Simulation summary

[r2SCAN] NbLiN2 (space group R-3m): shear modulus = 101 GPa, Young's modulus = 246 GPa
[r2SCAN] AgRh15Mn16Si16 (space group Cm): shear modulus = 74 GPa, Young's modulus = 192 GPa
[r2SCAN] A15 Mo3Os (space group Pm-3n): shear modulus = 129 GPa, Young's modulus = 340 GPa
[r²SCAN+rVV10] Bi2Ge2S5 (space group P-3m1): shear modulus = 27 GPa, Young's modulus = 67 GPa
[r2SCAN] LaP3O9 (space group C222_1): shear modulus = 26 GPa, Young's modulus = 70 GPa
[r²SCAN+rVV10] CaLaN4 (space group C2): shear modulus = 38 GPa, Young's modulus = 100 GPa
[r2SCAN] Ni5Co3 (space group P2/m): shear modulus = 102 GPa, Young's modulus = 265 GPa
[r2SCAN] NbTe4 (space group P4/mcc): shear modulus = 24 GPa, Young's modulus = 61 GPa
[PBEsol] Mg3BN3 (space group P6_3/mmc): shear modulus = 36 GPa, Young's modulus = 98 GPa
[r2SCAN] Au16RuY15 (space group Fm-3m): shear modulus = 29 GPa, Young's modulus = 77 GPa
[r2SCAN] PbPt2Ca2 (space group Fdd2): shear modulus = 25 GPa, Young's modulus = 68 GPa
[r²SCAN+rVV10] Ga2Ca2Se5 (space group P-3m1): shear modulus = 19 GPa, Young's modulus = 50 GPa
[r2SCAN] Ba3MnNb2O9 (space group P-3m1): shear modulus = 76 GPa, Young's modulus = 194 GPa
[r2SCAN] BaK (space group R-3m): shear modulus = 2 GPa, Young's modulus = 6 GPa
[r²SCAN+rVV10] Na2Ca2C3O9 (space group Amm2): shear modulus = 38 GPa, Young's modulus = 97 GPa
[r2SCAN] Sn2Nb (space group Fddd): shear modulus = 49 GPa, Young's modulus = 128 GPa